r2SCAN shifted to the HSE06 gap run on RbSnF5 (C2/c) finished: refractive index at long wavelengths = 1.36, electronic permittivity = 1.84, refractive index at 589 nm = 1.36, birefringence at long wavelengths = 0.013, birefringence at 589 nm = 0.014, Abbe number = 85
r2SCAN+rVV10 shifted to the HSE06 gap run on CdSbAt (P21/m) finished: refractive index at long wavelengths = 2.87, electronic permittivity = 8.24, refractive index at 589 nm = 3.30, birefringence at long wavelengths = 0.076, birefringence at 589 nm = 0.275, onset of direct absorption at 1 per μm = 1.10 eV
r2SCAN+rVV10 shifted to the HSE06 gap run on C8H20Cl4N2Pb (P21/c) finished: refractive index at long wavelengths = 1.74, electronic permittivity = 3.01, refractive index at 589 nm = 1.77, birefringence at long wavelengths = 0.025, birefringence at 589 nm = 0.033, Abbe number = 27
r2SCAN shifted to the HSE06 gap run on AgRhF4 (C2/c) finished: refractive index at long wavelengths = 1.82, electronic permittivity = 3.30, refractive index at 589 nm = 1.88, birefringence at long wavelengths = 0.119, birefringence at 589 nm = 0.147, Abbe number = 16
r2SCAN shifted to the HSE06 gap run on Na2Mo2O5(SeO3)2 (C2/c) finished: refractive index at long wavelengths = 2.03, electronic permittivity = 4.12, refractive index at 589 nm = 2.10, birefringence at long wavelengths = 0.177, birefringence at 589 nm = 0.196, Abbe number = 21
r2SCAN+rVV10 shifted to the HSE06 gap run on Mo2SBr2 (Cmcm) finished: refractive index at long wavelengths = 3.04, electronic permittivity = 9.26, refractive index at 589 nm = 3.50, birefringence at long wavelengths = 0.432, birefringence at 589 nm = 0.855, onset of direct absorption at 1 per μm = 1.79 eV
r2SCAN+rVV10 shifted to the HSE06 gap run on Rb2CuMgCl5 (Cmc21) finished: refractive index at long wavelengths = 1.67, electronic permittivity = 2.78, refractive index at 589 nm = 1.69, birefringence at long wavelengths = 0.022, birefringence at 589 nm = 0.025, Abbe number = 45
r2SCAN+rVV10 shifted to the HSE06 gap run on ordered Sr0.5Ca0.5SnS2 (P2/m) finished: refractive index at long wavelengths = 2.77, electronic permittivity = 7.69, refractive index at 589 nm = 3.08, birefringence at long wavelengths = 0.014, birefringence at 589 nm = 0.039, onset of direct absorption at 1 per μm = 2.28 eV
r2SCAN shifted to the HSE06 gap run on FrTaN2 (I-42d) finished: refractive index at long wavelengths = 2.36, electronic permittivity = 5.56, refractive index at 589 nm = 2.53, birefringence at long wavelengths = 0.000, birefringence at 589 nm = 0.001, Abbe number = 9.4
r2SCAN shifted to the HSE06 gap run on Cs2Ca(TeO3)2 (R-3m) finished: refractive index at long wavelengths = 1.82, electronic permittivity = 3.31, refractive index at 589 nm = 1.86, birefringence at long wavelengths = 0.125, birefringence at 589 nm = 0.141, Abbe number = 30
r2SCAN+rVV10 shifted to the HSE06 gap run on C2H18N8O8P2 (P-1) finished: refractive index at long wavelengths = 1.58, electronic permittivity = 2.49, refractive index at 589 nm = 1.59, birefringence at long wavelengths = 0.126, birefringence at 589 nm = 0.133, Abbe number = 64
r2SCAN+U+rVV10 shifted to the HSE06 gap run on CdI2-type TiCl2 (P-3m1) finished: refractive index at long wavelengths = 1.90, electronic permittivity = 3.60, refractive index at 589 nm = 1.97, birefringence at long wavelengths = 0.148, birefringence at 589 nm = 0.230, Abbe number = 11